Computed values

Within DFT-PBE, a film, in (0001) orientation, of MgAl2 (about 7 Å thick ({111} on the underlying cubic axes)) (remark: doubtful) is found to have an electronic density of states near the Fermi level (within about 0.2 eV) of 0.606 states/eV per atom.

The (001) surface of face-centered cubic palladium (9.7 Å film) was studied in WC, where its electronic density of states near the Fermi level (within about 0.2 eV) equals 2.075 states/eV per atom.

Within DFT-r2SCAN, the (10-10) surface of RuNi (space group R-3m, rhombohedral) (6.0 Å film) is found to have an electronic density of states near the Fermi level (within about 0.2 eV) of 1.714 states/eV per atom.

NaLi6Sc (space group R-3m) was studied in RPBE, where its electronic density of states near the Fermi level (within about 0.2 eV) equals 0.802 states/eV per atom.

The (101) surface of Ta2Co (space group I4/mcm, tetragonal) (9.7 Å film) was studied in DFT-PBE, where its electronic density of states near the Fermi level (within about 0.2 eV) equals 1.091 states/eV per atom.

The (0001) surface of Cu2HfP2 (space group P-3m1) (12.1 Å film) was studied in DFT (LDA), where its electronic density of states near the Fermi level (within about 0.2 eV) equals 0.175 states/eV per atom.

TiPdSi2 (space group Pmn21) was studied in DFT-PBEsol, where its electronic density of states near the Fermi level (within about 0.2 eV) equals 0.421 states/eV per atom.

Within DFT-PBEsol, the (11-20) surface of NbMoN2 (space group P-6m2, hexagonal) (5.9 Å film) is found to have an electronic density of states near the Fermi level (within about 0.2 eV) of 0.465 states/eV per atom.

The (10-10) surface of Zr2VN3 (space group P-3m1, trigonal) (10.9 Å film) was studied in DFT (LDA) (remark: doubtful), where its electronic density of states near the Fermi level (within about 0.2 eV) equals 0.470 states/eV per atom.

Within vdW-DF-cx, AuCd-type MoIr is found to have an electronic density of states near the Fermi level (within about 0.2 eV) of 0.691 states/eV per atom and a ⟨v_F⟩ of 5.655 10⁵ m/s.

The (0001) surface of AuAg3 (space group P63/mmc, hexagonal) (4.8 Å film) was studied in PW91 (remark: doubtful), where its electronic density of states near the Fermi level (within about 0.2 eV) equals 0.275 states/eV per atom.

WMo2 (space group Fmmm, orthorhombic) was studied in DFT (LDA), where its electronic density of states near the Fermi level (within about 0.2 eV) equals 0.580 states/eV per atom and its ⟨v_F⟩ equals 7.391 10⁵ m/s.

Within DFT-PBE, NiZnSn8 (space group C222, orthorhombic) is found to have an electronic density of states near the Fermi level (within about 0.2 eV) of 0.499 states/eV per atom, a G_H of 15.30 GPa and a VRH Young's modulus of 41.60 GPa.

The (010) surface of TiMo2 (space group Fmmm, orthorhombic) (4.6 Å film) was studied in DFT-r2SCAN, where its electronic density of states near the Fermi level (within about 0.2 eV) equals 1.483 states/eV per atom.

osmium dioxide (space group P42/mnm, tetragonal) was studied in DFT (LDA), where its electronic density of states near the Fermi level (within about 0.2 eV) equals 0.484 states/eV per atom.

The (010) surface of TiAl2 (space group Cmmm, orthorhombic) (18.1 Å film) was studied in WC, where its electronic density of states near the Fermi level (within about 0.2 eV) equals 0.456 states/eV per atom.